{"formula": "SrScAgTe2Se", "sg": "Cmc21", "xc": "GGA-PBEsol", "strong-absorption onset (α = 10 μm⁻¹) [eV]": 1.585, "R(589 nm) [%]": 39.73, "refractive index at 589 nm": 3.892, "absorption index k at 589 nm": 1.378, "refractive index at 193 nm": 1.534, "absorption index k at 193 nm": 2.048}
{"formula": "LaIr", "sg": "P63/mmc", "xc": "r²SCAN", "ΔE_f [eV/atom]": -0.80}
{"formula": "Mg2Si3O8 (110)", "sg": "C2/m", "case": "4.7 Å film", "xc": "SevenNet-l3i5 (machine-learned potential)", "surface energy σ [J/m2]": 0.89}
{"formula": "AgAlO2 (silver aluminium oxide)", "sg": "Pna21", "case": "Ge_Al defect, 1 in 8", "xc": "r²SCAN", "lattice parameter a [angstrom]": 5.425, "cell parameter along the b axis [angstrom]": 7.033, "length of lattice vector c [angstrom]": 5.435, "doped-site bond distance d_avg, averaged over the 4 nearest neighbours [angstrom]": 1.757, "per-atom volume change ΔV/V_0 [%]": 1.808}
{"formula": "MoVSe3Te", "sg": "P3m1", "case": "Fe substituting for V, 1 in 4", "xc": "r²SCAN+rVV10", "N(E) within ~0.4 eV of E_F [states/eV per atom]": 0.394}
{"formula": "HfCo4As2 (100)", "sg": "P42/mnm", "case": "7.0 Å film", "xc": "HSE", "remark": "doubtful", "WF [eV]": 4.65}
{"formula": "KBS2 (potassium metathioborate)", "sg": "R-3c", "xc": "LDA", "calculated smallest direct gap [eV]": 2.639}
{"formula": "Li2S", "sg": "Pnma", "case": "(010) surface, 5.6 Å film", "xc": "HSE", "calculated bandgap [eV]": 4.01}
{"formula": "CsSnF3 (cesium trifluorostannate)", "sg": "Pnma", "case": "(010) surface, 9.0 Å film", "xc": "LDA", "calculated bandgap [eV]": 3.95}
{"formula": "YCuP (11-20)", "sg": "P-6m2", "case": "9.7 Å film", "xc": "HISS", "WF [eV]": 3.60}
{"formula": "PdAu3In2 (100)", "sg": "C2/m", "case": "17.8 Å film", "xc": "GGA-PBEsol", "WF [eV]": 4.46}
{"formula": "Hf5Rh4Zn (101)", "sg": "P4/mmm", "case": "12.9 Å film", "xc": "r²SCAN", "surface energy σ [J/m2]": 2.28}
{"formula": "HfPd3", "sg": "R-3m", "case": "(0001) surface, 18.3 Å film", "xc": "r²SCAN", "surface energy σ [J/m2]": 1.65}
{"formula": "Sr3Ir2Ga4", "sg": "C2/m", "case": "La substituting for Sr (15-fold site), 1 in 12", "xc": "optB88-vdW", "remark": "doubtful: it includes the strain energy of another functional's geometry", "substitutional energy [eV]": -0.40}
{"formula": "InAl4As2Sb3", "sg": "R3m", "xc": "SevenNet-0 (machine-learned potential)", "ΔE_f [eV/atom]": -0.25}
{"formula": "CaYRh2", "sg": "P4/mmm", "case": "V_Rh^0 defect, 32-atom cell, from the pure elements", "xc": "PET-OMat-S (machine-learned potential)", "ΔE_f [eV]": 0.94}
{"formula": "PtPd4InGe", "sg": "P4/mmm", "case": "neutral Pd-on-Ge antisite, 28-atom cell, from the pure elements", "xc": "HSE", "remark": "doubtful: it includes the strain energy of another functional's geometry", "ΔE_f [eV]": 4.09}
{"formula": "SrCa5O6", "sg": "C2/m", "xc": "GW (G₀W₀@r²SCAN)", "calculated smallest direct gap [eV]": 6.156}
{"formula": "Pd8ZnIn2", "case": "(110) film, about 12 Å thick (on the ordered crystal's own axes)", "xc": "HISS", "WF [eV]": 4.44}
{"formula": "Zn2Si2PAs3", "sg": "C2", "xc": "B3PW91", "calculated largest energy gap near the Fermi level [eV]": 2.196, "calculated ε(lowest unoccupied) − ε(highest occupied) [eV]": 2.196}
{"formula": "Li4CuBr5", "sg": "R3m", "case": "Te substituting for Br (site 3 of 5), 1 in 15", "xc": "r²SCAN", "lattice parameter a [angstrom]": 4.104, "length of lattice vector c [angstrom]": 50.91, "doped-site bond distance d_avg, averaged over the 4 nearest neighbours [angstrom]": 2.538, "per-atom volume change ΔV/V_0 [%]": 1.619}
{"formula": "Ag3Cu2Al3", "sg": "P3m1", "case": "V_Cu^0 defect (next to 3 Ag and 9 Cu), 32-atom cell, from the pure elements", "xc": "GGA-PBEsol", "ΔE_f [eV]": 0.87}
{"formula": "HfSn4S9Se", "sg": "Cm", "xc": "LDA", "calculated bandgap [eV]": 0.45}
{"formula": "Sc2SbTe", "sg": "R-3m", "case": "V_Sb^0 defect, 28-atom cell, from the pure elements", "xc": "LDA", "remark": "doubtful: it includes the strain energy of another functional's geometry", "ΔE_f [eV]": 3.76}